Calculated properties

r2SCAN ΔSCF run on amorphous InGaZnO4 of low density (4.75 g/cm³), In atom (with a share of the trapped electrons; neighbours O at 2.13, 2.14, 2.18 and 2.19 Å; nearest metal Ga at 2.66 Å; 2.27 Å from the defect) at an O vacancy holding one H (charge -1; as H on metal; the missing O was bonded to 1 In and 2 Ga; nearest metals Ga at 1.6 Å, Ga at 1.8 Å, In at 2.3 Å, Zn at 3.2 Å and Zn at 3.2 Å) (remark: not checked against measurements; a learned potential made the glass; metals trap two of the electrons, and in HSE06 such forms are almost never as stable as charge +1; without the cell's charged background, about 0.2 eV higher per unit of positive charge) finished: In 3d core-level shift (CLS) from the mean In binding energy in the pristine film = -0.13 eV